Formula & Space group & Method & Result \\
\hline
VSe2Br2 & P-1 & HSE & calculated smallest direct gap 2.15 eV \\
MgBe2As2 & P-3m1 & r²SCAN & modulus of the beryllium nuclear quadrupole coupling e²Qq/h 0.082 MHz; highest NQR transition frequency for Be 0.041 MHz; electric field gradient (EFG) V$_{zz}$ at arsenic nuclei 1.72 ×10²¹ V/m²; quadrupole asymmetry parameter for arsenic 0.00; modulus of the arsenic nuclear quadrupole coupling e²Qq/h 12.9 MHz; highest NQR transition frequency for As 6.45 MHz \\
Na2InNpS4 & P2/m & r²SCAN & distance between the nearest indium and sulfur atoms 2.69 Å; distance between the nearest neptunium and sulfur atoms 2.79 Å; distance between the nearest sodium and sulfur atoms 2.86 Å \\
NpIn3 & Pm-3m & r²SCAN & total DOS at the Fermi energy calculated with SOC 0.55 per eV per atom \\
Cu3AsO4 & P-43m & r²SCAN & V/N 12.0 Å^3/atom \\
RbTlCo$_{2}$Br$_{6}$ & No. 15 & r2SCAN+U+rVV10 & convex hull distance ΔE$_{hull}$ 56 meV per atom; density ρ 4.50 g cm⁻³; ΔE$_{f}$ with SOC -0.933 eV/atom \\
ScTi$_{2}$Co$_{2}$ & No. 127 & r²SCAN & ρλ along the worst axis 25.9 ×10⁻¹⁶ Ω m² \\
Rb2Pb2AsP & P3m1 & r2SCAN+rVV10 & average Rb Bader charge 0.72 e; average Pb Bader charge 0.25 e; average As Bader charge -0.91 e; average P Bader charge -1.02 e \\